Crystal  Symmetry  System  Theory  Remark  Calculated lowest direct bandgap [eV]
cubic YNiSb  F-43m, No. 216  biaxial ε_∥ = -1.2%, (001) plane  PBEsol+SOC  -  1.173
trigonal Ge3N4 (trigermanium tetranitride)  P31c, No. 159  biaxial ε_∥ = +3.6%, (11-20) plane  HSE06  -  3.364
K2Mg2Si2O7  P-31m  -  evGW@r2SCAN  -  9.083
InAl4P4As  R3m  +2% uniaxial strain along [1-100]  HSE06  -  2.640
rhombohedral Ca2ScNbO6  R-3, No. 148  in the unit cell of Sr2ScNbO6  TPSSh  -  4.285
rhombohedral In2Ga2PAs3  R3m, No. 160  under 4 GPa pressure  HLE17  -  0.254
SnHgS2  C2  -  WC  doubtful: the gap is so narrow that the bands may be crossed or inverted  0.624
tetragonal Al6P5As  P-4m2, No. 115  +1.6% [001] uniaxial strain, lateral dimensions fixed  HSE06  -  2.265
trigonal Ba2SH2  P-3m1, No. 164  under 3 GPa pressure  HSE06  -  3.261
HfPb2GeO8  Cmm2  -  mBJ  -  1.413
Mg3ZnO4  Pm-3m  at 5 GPa  HSEsol  -  5.464
monoclinic C2F4S2  P21/c, No. 14  -  rVV10  -  3.057